DFT results

crystal  symmetry  functional  result
half-Heusler GdPtBi  -  r²SCAN+rVV10  Gd–Pt nearest-neighbor distance 2.91 Å; Pt–Bi nearest-neighbor distance 2.91 Å
Zr₂CSb  P6₃/mmc, no. 194  r²SCAN  Zr–C nearest-neighbor distance 2.34 Å; Zr–Sb nearest-neighbor distance 3.02 Å
PdCu₄Si  C2/m, no. 12  r²SCAN  Cu–Si nearest-neighbor distance 2.39 Å; Pd–Si nearest-neighbor distance 2.50 Å
Ti6RhP2  P-62m  r²SCAN  Ti–Rh nearest-neighbor distance 2.48 Å; Ti–P nearest-neighbor distance 2.57 Å